Simulation summary

| Compound | Case | Method | Remark | Initial-state O 1s binding-energy shift (relative to its element's mean in the defect-free film) [eV] | Initial-state O 1s binding-energy shift (relative to the same atom without the defect) [eV] |
|---|---|---|---|---|---|
| InGaZnO₄ in the amorphous state | O atom (bonded to 2 In and 1 Ga; 3.35 Å from the defect) at interstitial H (charge -1; as a hydroxyl; nearest metals Zn at 2.6 Å, Ga at 2.7 Å, In at 2.7 Å, Zn at 2.8 Å and Ga at 2.8 Å) | r2SCAN meta-GGA | not checked against measurements; a learned potential made the glass; metals trap two of the electrons, and in HSE06 such forms are almost never as stable as charge +1; without the cell's charged background, about 0.2 eV higher per unit of positive charge; with the core hole its sign may differ | -0.38 | -0.23 |